According to revTPSS, hexagonal Mo3WN4 (No. 187) (+1.6% [11-20] uniaxial strain) has a theoretical energy band gap of 0.00 eV.

At the PBEsol+DMFT level, tetragonal MoPt3Zn2 (No. 123) shows a largest persistent d-electron local moment in the paramagnet of 0.136 μB, a largest unscreened (instantaneous) d-shell local moment of 1.788 μB and an effective mass enhancement of 1.069.

At the rev-vdW-DF2 level, monoclinic Ba2N2F (No. 15) (-2% (001) biaxial strain) shows a density of states within about 0.2 eV of the Fermi energy of 0.343 states/eV per atom.

According to PET-OMat-S (machine-learned potential), Sr2HfS4 (I4/mmm) has a modulus of rigidity (Hill average) of 28.72 GPa, a Young's modulus (Voigt–Reuss–Hill average) of 74.48 GPa, a C11 of 124.5 GPa, a C12 of 23.36 GPa, a C13 of 34.80 GPa and a C33 of 114.0 GPa.